Simulation summary

Q: What does DFT-r2SCAN give for SrBiCuOSe2 [No. 11]?
A: The m_e* along b is 0.16 m_e, the effective mass of electrons along the crystallographic a axis is 1.9 m_e and the m_e* (⊥ ab) is 16 m_e.